{"compound": "tetragonal niobium tungsten chromium nitride (Nb₄WCr₃N₄)", "space_group": "P4mm, tetragonal", "system": "neutral Nb vacancy (VNb) (site 2 of 4), 48-atom cell, from the pure elements", "method": "DFT (r2SCAN)", "E_form [eV]": 3.47}
{"compound": "Ti2Ir2Au", "space_group": "P4/mbm", "system": "neutral Au-on-Ir antisite, 30-atom cell, from the pure elements", "method": "r2SCAN+D3(BJ)+SOC", "remark": "doubtful: it includes the strain energy of another functional's geometry", "E_form [eV]": 0.63}
{"compound": "tetragonal intermetallic Sc₄MoAl₃", "space_group": "I4/mmm, tetragonal", "system": "neutral Al vacancy (VAl) (8-fold site), 32-atom cell, from the pure elements", "method": "DFT (LDA)", "remark": "doubtful: it includes the strain energy of another functional's geometry", "E_form [eV]": 2.42}
{"compound": "tetragonal scandium sulfide (Sc₂S)", "space_group": "P4/nmm, tetragonal", "system": "neutral Sc vacancy (VSc) (5-fold site), 24-atom cell, S-rich", "method": "DFT (r2SCAN)", "E_form [eV]": -0.30}
{"compound": "tetragonal intermetallic Y₂NiAl₈", "space_group": "P4/mmm, tetragonal", "system": "neutral Al on the Y site (AlY), 33-atom cell, from the pure elements", "method": "DFT (LDA)", "remark": "doubtful: it includes the strain energy of another functional's geometry", "E_form [eV]": 2.84}
{"compound": "hexagonal Ge2 Ru3 Sc3 Si1", "space_group": "P6̄2m, hexagonal", "system": "neutral Ru vacancy (VRu), 27-atom cell, from the pure elements", "method": "SevenNet-0 (machine-learned potential)", "E_form [eV]": 1.54}
{"compound": "TiMoSeTe3", "space_group": "P3m1", "system": "neutral Te vacancy (site 2 of 6), 36-atom cell, from the pure elements", "method": "r2SCAN+rVV10", "remark": "doubtful: the cell, or its vacuum, may be too small for this result", "E_form [eV]": 0.28}
{"compound": "trigonal hafnium niobium platinum sulfide (HfNbPtS₆)", "space_group": "P3m1, trigonal", "system": "neutral S vacancy (VS) (site 3 of 6), 36-atom cell, from the pure elements", "method": "r2SCAN+D3(BJ)-ATM+SOC", "remark": "doubtful: it includes the strain energy of another functional's geometry", "E_form [eV]": 2.33}